Within r2SCAN with HSE06's shift, melt-quenched amorphous S$_{77}$Ge$_{23}$ (remark: a learned potential made the glass; this method failed a lab check: Tauc gap, between like materials) is found to have a calculated band gap energy by the Tauc method of 2.541 eV.

Within r2SCAN+rVV10, melt-quenched amorphous Al$_2$O$_3$-La$_2$O$_3$-ZrO$_2$-SiO$_2$ (molar ratio 43.1:19.5:27.6:9.8) (remark: a learned potential made the glass) is found to have a density ρ of 4.486 g/cm³, an E of 114.707 GPa, a mean number of nearest neighbours around a cation of 5.384, an average bond distance of 2.092 Å and a per-atom formation energy of -3.436 eV per atom.